Calculated properties

Mg₄Zn₂S₃Te₃ (No. 156), external pressure of 3 GPa by SOGGA → average volume per atom 24.5 Å3/atom
HgMgSeTe (Pmn21) by SevenNet-l3i5 (machine-learned potential) → polycrystalline shear modulus in the Voigt-Reuss-Hill approximation 13.34 GPa, E_VRH 35.70 GPa, VRH Poisson's ratio 0.338, polycrystalline longitudinal elastic wave velocity vl 3.120 km/s, polycrystalline shear wave velocity 1.545 km/s, Debye temperature (elastic) 162.6 K
Cs₃K₂AuP₂ (No. 166) by HSE06 → average volume per atom 35.2 Å3/atom
SrEuAg₂Cu₂Ge₄ (No. 21) by PBEsol → formation energy -0.40 eV per atom
FePd4Ni4 (C2/m), +1% biaxial strain in the (100) plane by PBEsol → DOS within ~0.2 eV of EF 1.158 states/eV per atom, spin polarization P close to the Fermi level -72.47 %, maximum local spin moment 3.142 Bohr magnetons, energy difference ΔE with respect to the unstrained lattice 2.976 meV per atom, average of the two in-plane principal stresses (tension taken as positive) 3.627 GPa
Ag₅Cu₃ (No. 107) by r²SCAN (remark: doubtful) → polycrystalline shear modulus in the Voigt-Reuss-Hill approximation 29.35 GPa, E_VRH 81.30 GPa, VRH Poisson's ratio 0.385, polycrystalline longitudinal elastic wave velocity vl 3.959 km/s, polycrystalline shear wave velocity 1.712 km/s, Debye temperature (elastic) 232.8 K
VN (No. 139) by PBEsol (remark: doubtful: the cell isn't fully relaxed) → DOS within ~0.4 eV of EF 0.823 states/eV per atom
NbPt₅Zn₂ (No. 139), biaxial ε∥ = -3%, (001) plane by LDA → DOS within ~0.2 eV of EF 0.367 states/eV per atom
LiBSe2 (I-42d), -1.5% uniaxial strain along [001] by MS0 → photon energy at which the absorption coefficient reaches 10 μm⁻¹ 4.477 eV, reflectance at 589 nm 18.39 %, n(589 nm) 2.502, extinction coefficient k at 589 nm 0.000, n(193 nm) 2.966, extinction coefficient k at 193 nm 2.124
Rb₄KNaSb₂ (No. 187) by r²SCAN → formation energy -0.53 eV per atom
C₈H₆I₂N₂ (No. 29) by r²SCAN+rVV10 → hole eff. mass (directional harmonic avg.) 2.383 m_e
Ge₇C (No. 6) by PBEsol → calculated band gap Eg 0.00 eV
HfTaAl (P63/mmc), on the lattice of HfZrAl by PBEsol → bulk modulus B 103 GPa
YPtNi3Pd (Imma) by r²SCAN → formation energy -0.46 eV per atom
TiAu₆Ag (No. 12) by PBEsol+DMFT → largest long-lived d-shell local moment in the paramagnetic state 0.337 Bohr magnetons, maximum short-time (τ = 0) d-shell moment 1.685 Bohr magnetons, quasiparticle mass enhancement 1.187
AgCdAsS₄ (No. 82) by PBEsol → bulk modulus B 30 GPa